Computed values

DFT (r2SCAN) run on BaBiAsO6 (space group P312) finished: rms displacement at 298 K (O, c) = 0.102 Å, rms displacement at 298 K (O, perpendicular to c) = 0.094 Å
DFT (r2SCAN) run on LaCu2PuO2Se2 (space group P4mm) finished: electrons per atom (filled shells, Se 4p) = 4.8, band centre from the valence band top (filled shells, Se 4p) = -4.38 eV
r²SCAN+rVV10 run on CsTlHg2Cl6 (space group C2/c) finished: field gradient Vzz (Hg) = -45.6 ×10²¹ V/m², field gradient's asymmetry (Hg) = 0.14, quadrupole coupling size (Hg) = 426 MHz, highest NQR line (Hg) = 214 MHz
r²SCAN+rVV10 run on Cd2Sn2SbAs3 (space group C2) finished: rms displacement at 298 K (Sb, a) = 0.123 Å, rms displacement at 298 K (Sb, b) = 0.113 Å, rms displacement at 298 K (Sb, c) = 0.115 Å, rms displacement at 298 K (As, a) = 0.113 Å, rms displacement at 298 K (As, b) = 0.113 Å, rms displacement at 298 K (As, c) = 0.112 Å
r²SCAN+rVV10 run on Sr4SbSe2 (space group Cmcm) finished: calculated least direct gap = 0.47 eV, calculated band gap with spin-orbit coupling = 0.43 eV
LAK run on LaAuSb2 (space group P4/nmm) finished: longitudinal speed of sound = 3.28 km/s, transverse speed of sound = 1.70 km/s, Debye temperature = 185 K
DFT (r2SCAN) run on BaHg(SeO4)2 (space group R-3) finished: field gradient Vzz (Hg) = -3.32 ×10²¹ V/m², field gradient's asymmetry (Hg) = 0.00
r²SCAN with HSE06 band edges run on MgZn2O3 (space group Imm2), interstitial hydrogen (H_{i}), at the allowed chemical potentials that minimize its formation energy finished: formation energy with Fermi level in mid gap = 0.64 eV
HSE06 + spin-orbit coupling run on C2H5LiS (space group P21/c), negative charge carriers (e⁻) finished: Seebeck coefficient at 300 K (doping 1e+21 per cm³) = -28 μV/K
DFT (r2SCAN) run on V14MoIr (space group P4/mmm), 193Ir Mössbauer spectroscopy finished: quadrupole splitting (Ir) = -0.07 mm/s
DFT (r2SCAN) run on Ba2CuOsO6 (space group I4/mmm), 189Os Mössbauer spectroscopy finished: quadrupole coupling (Os) = -6.23 mm/s, field gradient Vzz (Os) = -8.74 ×10²¹ V/m², field gradient's asymmetry (Os) = 0.00
DFT (r2SCAN) run on NbPt3Al2 (space group P4/mmm) finished: field gradient Vzz (Nb) = 0.57 ×10²¹ V/m², quadrupole coupling size (Nb) = 4.38 MHz, highest NQR line (Nb) = 0.730 MHz
r²SCAN+rVV10 run on amorphous In10Te90 finished: formation energy = 0.005 eV/atom
DFT (r2SCAN) run on amorphous Al0.7Ca0.3O1.35 on 3C-SiC (remark: a learned potential made the glass; this method failed its lab check) finished: insulator density = 2.845 g/cm³, insulator's optical permittivity = 2.716
HSE06 + spin-orbit coupling run on WSe2 (space group P-6m2) finished: undoped Seebeck coefficient (600 K) = -132 μV/K
DFT (r2SCAN) run on Ba2Pt2In3 (space group C2/m) finished: field gradient Vzz (Pt) = 18.9 ×10²¹ V/m², field gradient's asymmetry (Pt) = 0.08
DFT (r2SCAN) run on LaHfAuAs3 (space group P21/m), 197Au Mössbauer spectroscopy finished: quadrupole splitting (Au) = 1.51 mm/s, field gradient Vzz (Au) = 14.3 ×10²¹ V/m², field gradient's asymmetry (Au) = 0.00
DFT (r2SCAN) run on Li3Ca2PtO6 (space group C2/m) finished: spin wave stiffness = 107 meV Å², exchange stiffness = 0.32 pJ/m
HSE06 + spin-orbit coupling run on paraelectric SrBi2Ta2O9 (space group I4/mmm), holes in the valence band finished: Seebeck coefficient at 900 K (doping 1e+18 per cm³) = 828 μV/K, Seebeck coefficient at 900 K (doping 1e+19 per cm³) = 629 μV/K, Seebeck coefficient at 900 K (doping 1e+20 per cm³) = 431 μV/K, Seebeck coefficient at 900 K (doping 1e+21 per cm³) = 233 μV/K
DFT (r2SCAN) run on BaLa2Rh9 (space group R-3m) finished: energy above hull = 27 meV/atom
HSE06 + spin-orbit coupling run on Na6Ge2S7 (space group C2/c), holes in the valence band (remark: The holes are so heavy that they may hop rather than move in bands, which the calculation assumes) finished: Seebeck coefficient at 300 K (doping 1e+21 per cm³) = 134 μV/K
DFT (r2SCAN) run on Ti3AuO (space group Cmcm), 197Au Mössbauer spectroscopy finished: quadrupole splitting (Au) = 3.32 mm/s, field gradient Vzz (Au) = 31.0 ×10²¹ V/m², field gradient's asymmetry (Au) = 0.24
r²SCAN with HSE06 band edges run on WSb2O6 (space group P-1), oxygen interstitial (O_{i}) (remark: further charges may be stable) finished: emission width at 300 K (electron capture at charge +2) = 0.59 eV
DFT (r2SCAN) run on Mn2Os(CN)6 (space group P-31m) finished: field gradient Vzz (Mn) = 0.139 ×10²¹ V/m², quadrupole coupling size (Mn) = 1.11 MHz, highest NQR line (Mn) = 0.332 MHz, field gradient Vzz (Os) = -9.23 ×10²¹ V/m², field gradient's asymmetry (Os) = 0.00